Formula; Space group; Functional; Result
NiTiMoO6; P42nm; r2SCAN+U; "occupation n_3d per Ni atom 8.2; Ni 3d-band center vs. VBM (occupied states) -2.58 eV; occupation n_3d per Ti atom 1.8; Ti 3d-band center vs. VBM (occupied states) -3.61 eV; occupation n_4d per Mo atom 3.2; Mo 4d-band center vs. VBM (occupied states) -4.72 eV"
Au2 Bi1 Ga1; C2/m, no. 12; r²SCAN; "Bi quadrupolar coupling magnitude 97.5 MHz; highest Bi NQR frequency 15.7 MHz"